First-principles data

According to rev-vdW-DF2, Ge$_4$SSe$_3$ in P2$_1$ has a unit cell dimension a of 7.672 angstrom, a cell length b of 4.370 angstrom, a unit-cell edge length c of 11.54 angstrom, a volumetric mass density of 5.093 g/cm³, an average nearest-neighbor distance of 2.544 angstrom and a β (conventional cell) of 109.4 deg. According to WC, CsKBrI in P4mm (-1% biaxial strain in the (100) plane) has a computed band gap of 4.00 eV.